Crystal; Symmetry; Method; Average QTAIM atomic volume of Sc [Å^3]; Average QTAIM atomic volume of Ag [Å^3]; Average QTAIM atomic volume of Sn [Å^3]
Sc2AgSn; P4/mmm; r2SCAN; 13.0; 26.9; 32.1